| Crystal | Case | Functional | Remark | Isotropic ²⁹Si hyperfine coupling a [MHz] | Axial ²⁹Si hyperfine coupling b (A∥ = a + 2b) [MHz] |
|---|---|---|---|---|---|
| diamond cubic Si | substitutional gold impurity next to a substitutional tin impurity (AuSi–SnSi), charge 0, spin 1/2, about Cs symmetry, nucleus: Si with 4 Si at 2.32 to 2.36 Å, 4.7 Å from the atom with the most spin, mean of 2 alike | DD-PBE0 on HSE06 geometries | the isotropic part lacks core polarization | -13.1 | -2.75 |
| 4H-SiC | scandium-on-silicon substitution next to antisite silicon on the carbon sublattice (ScSi–SiC), 4H polytype, charge 0, spin 1/2, on the quasi-cubic site of C and the quasi-cubic site of Si, about C3v symmetry, nucleus: Si with 3 Si at 2.17 to 2.18 Å and 1 Sc at 2.53 Å, part of the defect and with the most spin | r²SCAN on HSE06 geometries | the isotropic part lacks core polarization | -149 | -65.3 |